Compound	System	Functional	Remark	Total infrared stretching intensity before the reaction step, polarised perpendicular to the surface [km/mol]
α-cristobalite SiO2(101) surface with 4.9 single silanol groups per nm²	cell's unreacted O-H bonds (5, held in place) around the step O-H* + GaMe3 → O-GaMe2* + CH4, simulation cell of 1.6 nm²	PBEsol Born charges	not checked against measurements; rough, from few k-points	34
dimerized 2×1 (100) surface of Si0.5Ge0.5 with one hydrogen atom chemisorbed on each dimer atom	cell's unreacted Si-H bonds (3, held in place) around the step Si-H* + SiMe3(NMe2) → Si-SiMe3* + HNMe2, simulation cell of 1.2 nm²	PBEsol Born charges	not checked against measurements; one random arrangement of the alloy; rough, from few k-points	39